Calculations on the P6_3/mcm Sc5Si3(10-10)/Immm Ti3B4(001) interface with r2SCAN+rVV10 yield a W_sep of 2.79 J/m^2, a shortest interatomic distance across the interface of 2.21 Å and a work function of Sc5Si3 minus that of Ti3B4 of -0.50 eV.
Calculations on I-42d copper gallium diselenide (110)/F-43m aluminum arsenide (110) with r2SCAN+rVV10 yield a valence band offset of CuGaSe2 with respect to AlAs of 0.51 eV.
Calculations on the P4_2/mnm magnesium fluoride (110)/F-43m NbRuSb(110) interface with r2SCAN+rVV10 yield a W_sep of 0.55 J/m^2, a shortest interatomic distance across the interface of 2.23 Å and an interfacial dipole energy of 0.10 eV.
Calculations on a P2_1/m hafnium tritelluride (001) contact on C2/m gallium oxide (100) with r2SCAN+rVV10 with HSE06 band edges (remark: this method failed a lab check: a barrier's change between two metals on one substrate) yield an n-type SBH of 1.12 eV and a p-type SBH of 3.04 eV.
With r2SCAN+rVV10 with HSE06 band edges, we obtain for P2/c Lu2WO6(100)/I4/mmm barium peroxide (001) a valence band offset of Lu2WO6 with respect to BaO2 of -1.12 eV and a conduction band offset of Lu2WO6 with respect to BaO2 of -0.24 eV.
With r2SCAN with HSE06 band edges, we obtain for a CaAu5/4H-SiC(0001) Schottky junction (remark: this method failed its lab check) an n-type SBH of 1.93 eV and a p-type SBH of 1.20 eV.
With r2SCAN+rVV10 with HSE06 band edges, we obtain for an Immm V3B4(001) contact on R3c BiAlO3(11-20) (remark: this method failed a lab check: a barrier's change between two metals on one substrate) a p-type SBH of 2.74 eV.
Calculations on the interface of Al0.875Ga0.125As0.6875P0.3125 with InxGa1−xP (x = 0.375), (110) orientation, at the in-plane lattice constant of GaAs with HSE06 with spin–orbit coupling yield a conduction band offset of In0.375Ga0.625P with respect to Al0.875Ga0.125As0.6875P0.3125 of 0.100 eV, a valence band offset of Al0.875Ga0.125As0.6875P0.3125 with respect to In0.375Ga0.625P of -0.146 eV, a calculated energy gap of Al0.875Ga0.125As0.6875P0.3125 of 1.982 eV and a calculated energy gap of In0.375Ga0.625P of 1.935 eV.